First-principles data

Ag2Al (Cmcm); hybrid DFT (HSE06); elastic Debye temperature 200.3 K
Mg2Hg3Se5 (I-4m2); DFT (PBEsol); elastic Debye temperature 168.1 K
PtAuBi2 (P-3m1); DFT-LDA; elastic Debye temperature 152.7 K
GaSbO4 (Pnc2); DFT (PBEsol); elastic Debye temperature 572.9 K
Hf2FeCu (P4/mmm); DFT (r2SCAN); elastic Debye temperature 303.7 K
BiTlF6 (R-3); DFT (PBEsol) (remark: doubtful: it relaxed to a cell whose proportions differ from the given one's by over 8%); elastic Debye temperature 159.4 K
Y3CoC4 (C2/m); DFT (r2SCAN); elastic Debye temperature 362.9 K
Sc2OsAu (P4/mmm); hybrid DFT (HSE06); elastic Debye temperature 290.1 K
RuCu2Al4 (Cmmm); DFT (PBEsol); elastic Debye temperature 519.6 K
MnCo2Zn (R-3m); MACE-MPA-0 (machine-learned potential) (remark: not the ground state); elastic Debye temperature 421.2 K
Cs2CuAuCl6 (I4/mmm); DFT (r2SCAN); elastic Debye temperature 160.1 K
VPt4 (C2/m); PET-OMat-S (machine-learned potential); elastic Debye temperature 287.4 K